DFT results

[GGA-PBEsol] CoNi3Ge2Si2 (Pm, #6), (001) in-plane biaxial strain of +1%: distance from germanium to the furthest atom in its first coordination sphere = 2.778 Å, lattice strain perpendicular to the (001) planes = -0.972 %
[GGA-PBE] Ta2SiGe (Pmmm, #47), P = 1.5 GPa: distance from germanium to the furthest atom in its first coordination sphere = 2.620 Å, volumetric strain = -0.870 %
[GGA-PBEsol] Te2GeO6 (P21/c), +1% uniaxial strain along [001]: distance from germanium to the furthest atom in its first coordination sphere = 1.905 Å, average strain perpendicular to the loading direction = -0.330 %
[GGA-PBE] Pt2GeSi (Pmc21), -1.5% uniaxial strain along [010]: distance from germanium to the furthest atom in its first coordination sphere = 3.001 Å, average strain perpendicular to the loading direction = 0.531 %
[GGA-PBE] PtNiGe (Pm), -0.8% biaxial strain in the (010) plane: distance from germanium to the furthest atom in its first coordination sphere = 2.883 Å, lattice strain perpendicular to the (010) planes = 1.334 %
[GGA-PBEsol] PtPdNi2Ge4 (Pm, #6), (001) in-plane biaxial strain of +1.2%: distance from germanium to the furthest atom in its first coordination sphere = 2.947 Å, lattice strain perpendicular to the (001) planes = -1.259 %
[GGA-PBE] Ni4SiGe3 (Pm, #6), (001) in-plane biaxial strain of +2%: distance from germanium to the furthest atom in its first coordination sphere = 2.902 Å, lattice strain perpendicular to the (001) planes = -2.006 %
[GGA-PBEsol] Pd5NiGe3 (Amm2, #38): distance from germanium to the furthest atom in its first coordination sphere = 2.765 Å
[r2SCAN meta-GGA] PtPdGeSi (Pm, #6), [100] axis strained uniaxially by +0.8%: distance from germanium to the furthest atom in its first coordination sphere = 2.946 Å, average strain perpendicular to the loading direction = -0.278 %
[GGA-PBEsol] Ge3Si3N8 (Pm, #6), P = 4 GPa: distance from germanium to the furthest atom in its first coordination sphere = 1.847 Å, volumetric strain = -1.811 %
[r2SCAN meta-GGA] Ge5Si11 (Pm, #6), (010) in-plane biaxial strain of +2%: distance from germanium to the furthest atom in its first coordination sphere = 2.493 Å, lattice strain perpendicular to the (010) planes = -0.746 %
[GGA-PBEsol] Ti3MoSi3Ge (Pmm2, #25), (001) in-plane biaxial strain of -2.4%: distance from germanium to the furthest atom in its first coordination sphere = 2.904 Å, lattice strain perpendicular to the (001) planes = 2.845 %
[GGA-PBEsol] orthorhombic magnesium germanium nitride: distance from germanium to the furthest atom in its first coordination sphere = 1.875 Å
[GGA-PBE] Si8C7Ge (Pm, #6), (001) in-plane biaxial strain of +0.5%: distance from germanium to the furthest atom in its first coordination sphere = 2.260 Å, lattice strain perpendicular to the (001) planes = -0.149 %
[rev-vdW-DF2] SnGe3Se4 (Pm, #6), [010] axis strained uniaxially by -1.2%: distance from germanium to the furthest atom in its first coordination sphere = 2.617 Å, average strain perpendicular to the loading direction = 0.500 %
[rev-vdW-DF2] SnGeTe2 (Pmn21), at 3 GPa: distance from germanium to the furthest atom in its first coordination sphere = 2.811 Å, volumetric strain = -8.355 %
[r2SCAN meta-GGA] Si5C3Ge2 (Imm2), +1% biaxial strain in the (001) plane: distance from germanium to the furthest atom in its first coordination sphere = 2.332 Å, lattice strain perpendicular to the (001) planes = -0.799 %
[GGA-PBEsol] W5Ge4Si6 (Cm, #8), (001) in-plane biaxial strain of -1%: distance from germanium to the furthest atom in its first coordination sphere = 2.754 Å, lattice strain perpendicular to the (001) planes = 0.399 %
[GGA-PBEsol] GeSiO4 (C2221), +2% biaxial strain in the (001) plane: distance from germanium to the furthest atom in its first coordination sphere = 1.745 Å, lattice strain perpendicular to the (001) planes = -0.171 %
[GGA-PBEsol] SiGe (Imm2), +0.8% uniaxial strain along [100]: distance from germanium to the furthest atom in its first coordination sphere = 2.443 Å, average strain perpendicular to the loading direction = -0.164 %
[GGA-PBE] GeSi5N8 (Pm), +2% uniaxial strain along [010]: distance from germanium to the furthest atom in its first coordination sphere = 1.848 Å, average strain perpendicular to the loading direction = -0.366 %
[GGA-PBE] Ge2SiN4 (Imma, #74), (001) in-plane biaxial strain of -3%: distance from germanium to the furthest atom in its first coordination sphere = 2.030 Å, lattice strain perpendicular to the (001) planes = 2.456 %
[GGA-PBEsol] GST (Cm, #8), [010] axis strained uniaxially by -1.2%: distance from germanium to the furthest atom in its first coordination sphere = 3.199 Å, average strain perpendicular to the loading direction = 0.069 %
[GGA-PBE] ZrGeSi4N8 (Pm, #6), [001] axis strained uniaxially by +3%: distance from germanium to the furthest atom in its first coordination sphere = 1.928 Å, average strain perpendicular to the loading direction = -0.908 %
[GGA-PBE] W5Ge3Si7 (Fmm2), +1.5% biaxial strain in the (001) plane: distance from germanium to the furthest atom in its first coordination sphere = 2.748 Å, lattice strain perpendicular to the (001) planes = -0.553 %
[GGA-PBEsol] Hf3GeO8 (Pmm2), at 6 GPa: distance from germanium to the furthest atom in its first coordination sphere = 1.934 Å, volumetric strain = -3.112 %
[GGA-PBE] HfGeSi2O8 (Pmmm, #47): distance from germanium to the furthest atom in its first coordination sphere = 1.940 Å
[r2SCAN+D3(BJ)] ZrGeTe4 (Cmc21), -2.4% uniaxial strain along [001]: distance from germanium to the furthest atom in its first coordination sphere = 2.834 Å, average strain perpendicular to the loading direction = 0.708 %
[GGA-PBEsol] GeSi7 (Cm, #8), (001) in-plane biaxial strain of +3.6%: distance from germanium to the furthest atom in its first coordination sphere = 2.466 Å, lattice strain perpendicular to the (001) planes = -2.280 %
[GGA-PBEsol] RuCoNi2Ge4 (Pm, #6), (001) in-plane biaxial strain of +1.5%: distance from germanium to the furthest atom in its first coordination sphere = 2.838 Å, lattice strain perpendicular to the (001) planes = -1.041 %
[GGA-PBE] TaWMo2Ge4Si4 (Imm2, #44): distance from germanium to the furthest atom in its first coordination sphere = 2.769 Å
[GGA-PBEsol] Si2GeO6 (C2, #5), (001) in-plane biaxial strain of -2%: distance from germanium to the furthest atom in its first coordination sphere = 1.760 Å, lattice strain perpendicular to the (001) planes = 0.761 %